interstitial O near the Ge(001)/HfO2 interface, 1.1 Å into the Ge from interface 1, the upper (001) face of Ge against HfO2, bonded to 2 Ge at charge +2, bonded to 1 Ge + 1 Hf at charge -2
functional: DFT-HSE06
remark: one site in one model
net spin moment (charge state +1): 1 μB
length of the O atom's shortest bond, to Ge (charge state +1): 1.719 Å
intrinsic atomic orbital (IAO) charge of the O atom (charge state +1): -0.78 e
largest Hirshfeld spin of one atom, on Ge (charge state +1): 0.42 μB

near-interfacial O_i defect in the SiO2-on-Si(001) structure (model #3), d = 0.1 Å into Si from interface 1, 2-fold Si coordination for q = 0, 2-fold for q = -2
functional: DFT-HSE06
remark: one site in one model
net spin moment (charge state 0): 0.00 μB
length of the O atom's shortest bond, to Si (charge state 0): 1.615 Å
intrinsic atomic orbital (IAO) charge of the O atom (charge state 0): -0.90 e

a Si dangling bond (backed by two Si and one O) with added CH3 near the interface of HfO2 on Si(001), 0.5 Å into the Si from interface 1, the upper (001) face of Si against HfO2
functional: DFT-HSE06
remark: one site in one model
net spin moment (charge state 0): 0.00 μB

a C vacancy near the interface of SiO2 on 4H-SiC(1-100), 1.2 Å into the 4H-SiC from interface 2, at a site bonded to 4 Si
functional: DFT-HSE06
remark: one site in one model
net spin moment (charge state -1): 1 μB
shortest distance across the vacancy, Si-Si (charge state -1): 2.43 Å
largest Hirshfeld spin of one atom, on Si (charge state -1): 0.19 μB